α-aluminum oxide in R-3c, #167, Te_O, net spin 0 μB at charge +2 and 1 μB at charge +1; DD-r2SCAN (remark: such values missed their lab check); vertical emission energy if radiative (electron capture at charge +2): 3.69 eV; vertical photoionization energy (electron release from charge +1): 7.50 eV; vertical emission energy if radiative (hole capture at charge +1): 2.64 eV; vertical photoionization energy (hole release from charge +2): 6.46 eV
baddeleyite-type hafnia, N_O-N_O complex, on the O site with 4 Hf neighbours at a mean 2.20 Å and the O site with 4 Hf neighbours at a mean 2.20 Å, net spin 0 μB at charge 0 and 1 μB at charge -1, in a metastable form at charge 0; DD-r2SCAN (remark: one charge is never the lowest (negative U); a lower electronic state was found; such values missed their lab check); vertical emission energy if radiative (electron capture at charge 0): 0.23 eV; vertical photoionization energy (electron release from charge -1): 5.87 eV
monoclinic zirconium dioxide in P2₁/c, #14, As_O, on the O site with 3 Zr neighbours at a mean 2.09 Å, net spin 0 μB at charge +5 and 1 μB at charge +4, in a metastable form at charge +4; HISS (remark: it has rearranged away from the named sites; one charge is never the lowest (negative U); such values missed their lab check); vertical emission energy if radiative (electron capture at charge +5): 1.45 eV; vertical photoionization energy (electron release from charge +4): 3.67 eV